{"formula": "FeB-type MnB", "sg": "Pnma", "case": "at 600 K", "xc": "r2SCAN meta-GGA", "remark": "metallic, and in good metals electrons carry most of the heat; by PBEsol, their part is 29 W/(m K) at 300 K; the lattice part leaves out scattering by electrons, so may be too high", "lattice heat conductivity [W/mK]": 30, "isotope-pure lattice thermal conductivity (LTC) [W/mK]": 31, "lattice contribution to the thermal conductivity with 100 nm grains [W/mK]": 19, "phononic thermal diffusivity [mm²/s]": 6.8, "ρc_v [MJ/(m³ K)]": 4.49, "heat-capacity-weighted anharmonic linewidth-to-frequency ratio in percent": 1.2}